DFT results

| formula | space group | theory | result |
|---|---|---|---|
| CdSc4P4S | R3m | PET-OMAD-S (machine-learned potential) | volume per atom 25 Å³ per atom |
| Zr2InAl | Cmmm | MS-PBEl | D(E) averaged from about 0.2 eV below to about 0.2 eV above E_F 0.667 states/eV per atom; average electron speed at the Fermi level 4.371 10⁵ m/s |